Computed values

[r2SCAN] CeNiRu2B2 (space group Cmmm) (remark: the magnetic order is undecided): highest magnetic moment on any atom = 0.42 μB, magnetisation μ0M = 0.06 T, spin polarization ratio at the Fermi energy (absolute value) = 34 %, min(E_non-FM) − EFM = 0.0 meV per magnetic atom
[r2SCAN] Ti2CrRh (space group P4/mmm), no spin: atomic volume = 14.1 Å³ per atom